F⁻ production by DEA to gas-phase InF3 with InF2 as the neutral fragment; CCSD(T)//ωB97X-D3(BJ) (remark: not checked against measurements); reaction threshold energy from thermochemistry at 0 K 1.09 eV
zincblende SiC, Hf substituting for C, charge state 0, optimized geometry with off-center Hf, similar to an interstitial-vacancy complex; HSE06 (remark: from a small supercell, whose images affect the defect strongly); minimum principal value of the onsite force-constant tensor Φ_ii of the hafnium atom 13.6 eV/Å²; Hf self-force constant in the principal direction of intermediate stiffness 36.2 eV/Å²; on-site force constant of Hf along the stiffest direction 36.2 eV/Å²